{"compound": "bulk-phase Cu", "space_group": "Fm-3m", "system": "etch reaction Cu(s) + Hhfac(g) + PMe3(g) → Cu(hfac)(PMe3)(g) + 0.5 H2(g)", "method": "rev-vdW-DF2//r²SCAN+rVV10", "remark": "only r2SCAN+rVV10 has a lab check's verdict", "energy of the overall reaction per atom removed [eV]": -0.07}
{"compound": "gallium arsenide", "system": "Be–As complex (Be(Ga)–As(Ga)), charge -1, Cs symmetry, atom: the defect's Be, with 4 As as neighbours", "method": "r2SCAN meta-GGA", "largest wavenumber from the one-atom partial Hessian (rest of the lattice frozen) [cm-1]": 460, "Einstein-oscillator wavenumber ν̃_E for one atom vibrating along its second-stiffest axis in an otherwise rigid lattice [cm-1]": 455, "lowest vibrational wavenumber from the single-atom partial Hessian (all other atoms frozen) [cm-1]": 454}
{"compound": "bare Co(0001) surface", "system": "O atom (bonded to H and C, and to Co of the surface) of intact adsorbed MeOH, surface coverage 1.19 nm⁻²", "method": "RPBE ΔSCF on r²SCAN+rVV10 geometries", "O 1s BE (vs. EF, one-point calibration to experiment) [eV]": 533.12}
{"compound": "gas-phase dissociation GaMe2Br → GaMeBr + CH3", "method": "PBE0-D3(BJ)//ωB97X-D3(BJ)", "remark": "not checked against measurements", "bond dissociation energy at 0 K [eV]": 3.06}
{"compound": "Ga2O3 in the amorphous state", "system": "O atom (bonded to 3 Ga at 1.83 to 1.90 Å) (the lower in coupling of 2 such), melt-quench model no. 4, without defects", "method": "HSE06 on r²SCAN geometries", "remark": "such values missed their lab check; a learned potential made the glass", "NQCC C_Q for ¹⁷O [MHz]": 5.12}
{"compound": "tetragonal Ti2CN", "space_group": "I41/amd", "system": "Ru on the Ti site (Ru(Ti)), atomically ordered alloy", "method": "PBEsol on r²SCAN geometries", "remark": "not checked against measurements", "E_sol(Ru), μ_Ru = E_bulk(Ru), μ_Ti = E_bulk(Ti) [eV]": 4.11}
{"compound": "a-InGaZnO4 (cooling rate 3 K/ps)", "system": "O atom (bonded to 2 Ga and 1 Zn; 3.04 Å from the defect) at interstitial H (charge +1; as a hydroxyl; nearest metals Ga at 2.3 Å, Ga at 2.4 Å, In at 2.6 Å, Ga at 3.0 Å and Ga at 3.0 Å)", "method": "HSE06 on r²SCAN geometries", "remark": "such values missed their lab check; a learned potential made the glass", "NQCC C_Q for ¹⁷O [MHz]": 5.51}
{"compound": "aqueous-phase OH⁻ attack cleaving the Ge–N linkage of the Ge(OH)3-NHGe(OH)3 cluster representing an oxidized germanium nitride surface", "system": "with 3 extra explicit water molecules and 1 M etchant, via an associative route", "method": "ωB97M-V/SMD//B3LYP-D4", "remark": "this method missed its lab check", "electronic energy change on forming the reactant complex from the isolated reactants [kJ mol⁻¹]": -98.7, "ΔEel(separated reactants → TS1, Ge–O formation + H transfer) [kJ mol⁻¹]": -73.7, "ΔE_elec of the first intermediate (adduct) vs. separated reactants [kJ mol⁻¹]": -110.9, "electronic energy change from the isolated reactants to transition state 2 (hydrogen transfer) [kJ mol⁻¹]": -68.7, "electronic energy of the addition intermediate Int2 relative to the separated-reactant asymptote [kJ mol⁻¹]": -114.0, "electronic energy of the third transition state (hydrogen transfer) with respect to the separated reactants [kJ mol⁻¹]": -89.8}